Computed values

| crystal | space group | case | method | remark | harmonic average of the effective mass of holes over crystal directions [m₀] | expt. |
|---|---|---|---|---|---|---|
| Al2CuAgSe2Te2 | C2 | - | r²SCAN | doubtful | 0.385 | - |
| ordered Cd0.5Hg0.5CN2 | R-3m | periodic 2/2 multilayer | r2SCAN+D3(BJ) | - | 1.129 | - |
| SrO2 | C2/c | - | r²SCAN | - | 1.834 | - |
| AgCuC4N6 | Amm2 | periodic 2/2 multilayer | rev-vdW-DF2 | doubtful: it relaxed to a cell whose proportions differ from the given one's by over 8% | 3.327 | - |
| BiCs2SbTe4 | Pm | periodic 1/1 multilayer | PBEsol+D3(BJ) | doubtful | 1.131 | - |
| CaO2 | I4/mmm | - | HSE06 | doubtful: two programs disagree under PBEsol | 1.867 | - |
| Al2MgSe2S2 | P-4 | periodic 2/2 multilayer | PBEsol | doubtful | 1.312 | - |
| Mg2Cd2SSe3 | Cm | - | PBEsol | - | 0.353 | - |
| PbCsAs | R3m | - | TASK | - | 0.558 | - |
| CdMgBeSSe2 | Pmm2 | periodic 1/1 multilayer | r²SCAN | - | 0.528 | - |
| ordered Cs0.5Rb0.5HTe | Pm | periodic 1/1 multilayer | r²SCAN | - | 0.821 | - |
| InP | P42/mnm | - | r²SCAN | - | 0.241 | InP (F-43m): hole mass 0.64 m_e (weighted average) |
| AlScAg2O4 | P2/c | periodic 2/2 multilayer | HSE06 | - | 1.452 | - |
| PbFeNbLi | F-43m | - | LDA | - | 0.928 | - |
| AlN | - | - | AK13 | - | 0.807 | - |
| ordered Ba0.5Sr0.5C2 | Cm | periodic 1/1 multilayer | PBEsol | doubtful | 2.721 | - |
| SnO | Pmn21 | - | r2SCAN+rVV10 | - | 0.740 | - |
| ordered BaZr0.5Ti0.5O3 | P4mm | periodic 2/2 multilayer | LDA | doubtful | 1.372 | - |
| Li3AgH4Se2S2 | P2 | 2 + 2 superlattice | HSE06 | doubtful | 0.858 | - |
| 4H-SnSe2 | - | - | GLLB-SC | - | 0.500 | - |
| ordered Ba0.5Sr0.5MgO4 | C2 | periodic 1/1 multilayer | TASK | doubtful | 2.383 | - |
| CaMg2Se3 | P-3m1 | - | r²SCAN | - | 0.438 | - |
| Ag2AlGaS4 | P3m1 | 2 + 2 superlattice | HSE06 | - | 0.651 | - |
| Sn2CaS3 | P-3m1 | - | HSE06 | - | 0.215 | - |